Simulation summary

crystal  symmetry  case  theory  remark  result
ErPdSn  P-62m, #189  (0001)-oriented surface, Er3Pd termination above Pd2Sn3  r2SCAN meta-GGA  -  work function 3.21 eV
BiScO4  P2/c, #13  (010)-oriented surface, 2 O termination above Sc, from the bulk band edges  HSE06 hybrid DFT  -  ionization potential 8.35 eV
inverse Heusler Fe2NiGa  -  (110)-oriented surface, Fe2NiGa termination above Fe2NiGa  r2SCAN meta-GGA  -  outer atoms move out from slab middle (Ni) -0.11 Å; outer atoms move out from slab middle (Ga) 0.14 Å
AgZn2AlSe4  I-42m  interstitial H  r2SCAN with HSE06 band edges  -  transition level above valence band (+1/-1) 1.52 eV; transition level below conduction band (+1/-1) 0.69 eV
AgSnO(AsO4)  C2/c, #15  Mo_As center, host decomposition products as atomic reservoirs  r2SCAN with HSE06 band edges  further charges may be stable  formation energy with Fermi level in mid gap 0.64 eV
ScGa3N4  Cm  interstitial H  DD-RSH-CAM  -  transition level above valence band (+1/-1) 3.18 eV; transition level below conduction band (+1/-1) 0.56 eV
CaAl2SiO6  Cc, #9  neutral V_Ca center, Ca-rich  r2SCAN meta-GGA  -  unrelaxed formation energy 11.19 eV; change of net moment 2 μB
MoCo3Al2  P4/mmm, #123  (001)-oriented surface, Co termination above Mo  r2SCAN meta-GGA  -  work function 3.92 eV
2H-AlN  -  Li_Al–Y_Al center  HSE06 hybrid DFT  -  binding energy (positive if they attract) (Fermi level at mid-gap) 0.18 eV; binding energy (positive if they attract) (Fermi level at the conduction band's bottom) 0.18 eV; binding energy (positive if they attract) (between neutral defects) 0.32 eV
Fe2NiPdN  P4/mmm  (110) surface, ending in 2 Fe over NiPdN  r2SCAN meta-GGA  -  work function 3.82 eV
SrGe2F6  C2/m, #12  (201)-oriented surface, F termination above GeF2, from the bulk band edges  HSE06 hybrid DFT  -  electron affinity 2.02 eV
SrMgSi2P4  I-4, #82  (100)-oriented surface, P termination above P and SrMgSi2, from the bulk band edges  r2SCAN meta-GGA  -  electron affinity 4.09 eV
cubic Sc2O3  Ia-3  vacancy of Sc next to interstitial H  PBE0  the host may rearrange around v_Sc–H_i(+1)  binding energy (positive if they attract) (v_Sc(0) + H_i(+1) → v_Sc–H_i(+1)) 1.14 eV
Zn2InF8  P-1, #2  -  r2SCAN+rVV10  -  formation energy -2.36 eV per atom
La5Ru2  C2/c  (110) surface, ending in La over Ru  r2SCAN meta-GGA  -  outer atoms move out from slab middle (La) -0.24 Å
Cs4TlSbCl12  I4_1/amd, #141  (101)-oriented surface, half a layer of Cs2Cl2 termination above TlCl4, from the bulk band edges  HSE06 hybrid DFT  -  electron affinity 5.26 eV
Sr5Mn2N6  C2/c  (11-1) surface, ending in Sr (out of SrN) over N (out of SrN) and Sr  r2SCAN meta-GGA  -  surface energy 0.80 J/m²
Au3SbS3  R3c, #161  H_i center, in the growth limit that most favours this defect  r2SCAN with HSE06 band edges  -  formation energy with Fermi level in mid gap 1.14 eV
ordered Hf0.5Ti0.5O2  P-1, #2  Ti_i center  r2SCAN with HSE06 band edges  further charges may be stable  emission width at 300 K (hole capture at charge +3) 0.64 eV
orthorhombic Lu2Mo3O12  -  V_O center, Wyckoff 8d, x = 0.24, y = 0.32, z = 0.48  r2SCAN with HSE06 band edges  -  transition level above valence band (+2/+1) 3.47 eV; transition level below conduction band (+2/+1) 2.02 eV; transition level above valence band (+1/0) 3.88 eV; transition level below conduction band (+1/0) 1.60 eV
BaAg6F12  R-3m  (01-12) surface, ending in 2 F (out of AgF2) over Ag (out of AgF2) and 2 F, from the bulk band edges  HSE06 hybrid DFT  -  ionization potential 7.24 eV
cristobalite-type BAsO4  I-4, #82  F_O center  HSE06 hybrid DFT  -  transition level above valence band (+1/-1) 3.98 eV; transition level below conduction band (+1/-1) 2.88 eV
rutile SnO2  P4_2/mnm, #136  Sb_Sn–V_O center  r2SCAN meta-GGA  -  binding energy (positive if they attract) (Sb_Sn(+1) + v_O(+2) → Sb_Sn–v_O(+3)) -1.00 eV; binding energy (positive if they attract) (Sb_Sn(+1) + v_O(0) → Sb_Sn–v_O(+1)) 0.55 eV
AgScS2  P-3m1  self-trapped hole  r2SCAN meta-GGA  no self-trapped carrier was found  trapping energy 0.00 eV